First-principles data

## an isolated pair of neutral C and Re atoms, lowest electronic state found, spin-unrestricted
scalar-relativistic LDA results
remark: unlike r2SCAN's
excess of α over β electrons at an interatomic distance of 0.8 Å: 1